DFT results

## CuGaSnSe4 (I-4), -1% biaxial strain in the (001) plane
r²SCAN results
cell volume per atom: 24.9 Å³ per atom

## HfMoTa2Si4 (Pmmm)
HSE06 results
minimum optical phonon frequency ω_min at the Γ point (imaginary modes negative): -113.4 cm^-1

## Cu2Ni9Fe (P4/mmm)
r²SCAN results
a-axis lattice constant: 3.512 Å
c-axis length: 10.47 Å
mass density: 9.140 g/cm3
average distance from each atom to its closest neighbor: 2.471 Å

## In2Lu6O (Fm-3m), under biaxial strain of +1% in the (001) plane
r²SCAN results
cell volume per atom: 23.4 Å³ per atom